## monoclinic BaCO3
DFT (r2SCAN) results
calculated density: 4.18 g/cm^3
energy relative to the most stable decomposition products: 15 meV/atom
cohesive energy of the solid: 6.05 eV per atom
experimental value: BaCO3 (Pnma): density = 4.3 g/cm³ (288 K)

## tetragonal LaCoGa intermetallic [No. 129]
DFT (r2SCAN) results
calculated density: 6.84 g/cm^3
energy relative to the most stable decomposition products: 48 meV/atom
cohesive energy of the solid: 4.24 eV per atom
total DOS at the Fermi energy: 0.67 per eV per atom

## Mg7Zn10As2Te14 [Fmm2]
DFT (r2SCAN) results
calculated density: 4.75 g/cm^3
cohesive energy of the solid: 2.64 eV per atom

## cubic MgVOsIr intermetallic [No. 216]
DFT (r2SCAN) results
calculated density: 13.65 g/cm^3
energy relative to the most stable decomposition products: 41 meV/atom
cohesive energy of the solid: 5.77 eV per atom
total DOS at the Fermi energy: 0.11 per eV per atom

## tetragonal Ru5ZnAl7 intermetallic [No. 107]
DFT (PBEsol) results
calculated density: 7.20 g/cm^3
energy relative to the most stable decomposition products: 38 meV/atom
total DOS at the Fermi energy: 0.30 per eV per atom

## CeSmN2 [I41/amd]
DFT (r2SCAN) results
calculated density: 8.16 g/cm^3
energy relative to the most stable decomposition products: 0 meV/atom
total DOS at the Fermi energy: 0.56 per eV per atom

## monoclinic potassium thallium indium oxide (K2TlIn3O6) [No. 12]
DFT (r2SCAN) results
calculated density: 6.73 g/cm^3
energy relative to the most stable decomposition products: 28 meV/atom
cohesive energy of the solid: 3.99 eV per atom

## monoclinic tungsten cobalt boride (WCoB) [No. 12]
DFT (r2SCAN) results
calculated density: 13.80 g/cm^3
cohesive energy of the solid: 6.61 eV per atom
total DOS at the Fermi energy: 0.272 per eV per atom
experimental value: WCoB (Pnma): density = 13.69 g/cm³

## monoclinic K3Bi2(PO4)3 [No. 15]
DFT (r2SCAN) results
calculated density: 4.79 g/cm^3
energy relative to the most stable decomposition products: -9 meV/atom
cohesive energy of the solid: 4.83 eV per atom

## CuHg2GaTe4 [I-42m]
r2SCAN+rVV10 results
calculated density: 7.08 g/cm^3
energy relative to the most stable decomposition products: 13 meV/atom
cohesive energy of the solid: 2.56 eV per atom

## trigonal sodium calcium gold arsenide (NaCaAu2As2) [No. 164]
DFT (r2SCAN) results
calculated density: 7.35 g/cm^3
energy relative to the most stable decomposition products: 22 meV/atom
cohesive energy of the solid: 3.32 eV per atom
total DOS at the Fermi energy: 0.33 per eV per atom

## Ti2AuN [P63/mmc]
DFT (r2SCAN) results
calculated density: 9.55 g/cm^3
energy relative to the most stable decomposition products: 38 meV/atom
cohesive energy of the solid: 5.60 eV per atom
total DOS at the Fermi energy: 0.37 per eV per atom

## Cs2RbPd3In5 [P-3m1]
r2SCAN+rVV10 results
calculated density: 4.83 g/cm^3
energy relative to the most stable decomposition products: 57 meV/atom
cohesive energy of the solid: 2.99 eV per atom
total DOS at the Fermi energy: 0.49 per eV per atom

## rhombohedral Al8C3N4 [No. 166]
DFT (r2SCAN) results
calculated density: 3.11 g/cm^3
energy relative to the most stable decomposition products: 116 meV/atom
cohesive energy of the solid: 5.58 eV per atom
total DOS at the Fermi energy: 0.09 per eV per atom
experimental value: density = 3.05 g/cm³

## monoclinic CsNb16Si4Te16 [No. 12]
r2SCAN+rVV10 results
calculated density: 6.30 g/cm^3
energy relative to the most stable decomposition products: -27 meV/atom
cohesive energy of the solid: 5.31 eV per atom
total DOS at the Fermi energy: 0.12 per eV per atom

## Co9Ge4B2 [I-42m]
DFT (r2SCAN) results
calculated density: 8.73 g/cm^3
energy relative to the most stable decomposition products: 25 meV/atom
cohesive energy of the solid: 4.80 eV per atom
total DOS at the Fermi energy: 0.40 per eV per atom

## orthorhombic potassium zinc selenide (K2ZnSe2) [No. 72]
r2SCAN+rVV10 results
calculated density: 3.49 g/cm^3
energy relative to the most stable decomposition products: -46 meV/atom
cohesive energy of the solid: 3.01 eV per atom

## K2Nb(O2)F5 [Cmcm]
r2SCAN+rVV10 results
calculated density: 3.23 g/cm^3
cohesive energy of the solid: 4.76 eV per atom

## monoclinic barium copper thorium selenide (Ba2Cu2ThSe5) [No. 12]
DFT (r2SCAN) results
calculated density: 6.36 g/cm^3
energy relative to the most stable decomposition products: -18 meV/atom
cohesive energy of the solid: 4.72 eV per atom

## orthorhombic CuHgTeBr [No. 51]
DFT (r2SCAN) results
calculated density: 6.77 g/cm^3
energy relative to the most stable decomposition products: 39 meV/atom
cohesive energy of the solid: 2.28 eV per atom

## rhombohedral sodium scandium hafnium nitride (NaSc7Hf2N10) [No. 160], NM calculation
DFT (r2SCAN) results
calculated density: 5.88 g/cm^3
cohesive energy of the solid: 6.49 eV per atom

## WBTe3 [P-3m1]
r2SCAN+D4 results
calculated density: 8.00 g/cm^3
energy relative to the most stable decomposition products: 165 meV/atom

## orthorhombic thallium lanthanum oxide (TlLaO3) [No. 62]
DFT (r2SCAN) results
calculated density: 8.55 g/cm^3
energy relative to the most stable decomposition products: 42 meV/atom
cohesive energy of the solid: 5.12 eV per atom

## monoclinic yttrium chromium oxide (Y7Cr8O24) [No. 8]
DFT (r2SCAN) results
calculated density: 5.54 g/cm^3
energy relative to the most stable decomposition products: 36 meV/atom
cohesive energy of the solid: 6.24 eV per atom

## rhombohedral sodium scandium zirconium sulfide (Na3Sc8Zr3S16) [No. 160]
DFT (r2SCAN) results
calculated density: 3.35 g/cm^3
energy relative to the most stable decomposition products: 33 meV/atom
cohesive energy of the solid: 5.36 eV per atom
total DOS at the Fermi energy: 0.29 per eV per atom

## orthorhombic zinc nickel oxide (Zn2NiO4) [No. 65]
DFT (r2SCAN) results
calculated density: 5.99 g/cm^3
energy relative to the most stable decomposition products: 164 meV/atom
cohesive energy of the solid: 3.89 eV per atom
total DOS at the Fermi energy: 0.26 per eV per atom

## tetragonal TaW2Au intermetallic [No. 129]
DFT (r2SCAN) results
calculated density: 18.61 g/cm^3
energy relative to the most stable decomposition products: 72 meV/atom
cohesive energy of the solid: 6.86 eV per atom
total DOS at the Fermi energy: 0.65 per eV per atom

## Sc2AuN [Cmcm], no spin
DFT (r2SCAN) results
calculated density: 8.06 g/cm^3
cohesive energy of the solid: 5.45 eV per atom
total DOS at the Fermi energy: 0.674 per eV per atom

## cubic hafnium ruthenium carbide (HfRu3C) [No. 221]
DFT (r2SCAN) results
calculated density: 12.25 g/cm^3
energy relative to the most stable decomposition products: 36 meV/atom
cohesive energy of the solid: 6.97 eV per atom
total DOS at the Fermi energy: 0.26 per eV per atom

## monoclinic Pd7PtIn2Al2 intermetallic [No. 6]
DFT (r2SCAN) results
calculated density: 10.89 g/cm^3
energy relative to the most stable decomposition products: 37 meV/atom
cohesive energy of the solid: 4.54 eV per atom
total DOS at the Fermi energy: 0.42 per eV per atom

## GaHf2NTe2 [P-3m1]
DFT (r2SCAN) results
calculated density: 8.92 g/cm^3
energy relative to the most stable decomposition products: 361 meV/atom
cohesive energy of the solid: 4.94 eV per atom
total DOS at the Fermi energy: 0.40 per eV per atom

## trigonal AlSi2C2N [No. 156]
DFT (r2SCAN) results
calculated density: 3.24 g/cm^3
energy relative to the most stable decomposition products: 31 meV/atom
cohesive energy of the solid: 6.20 eV per atom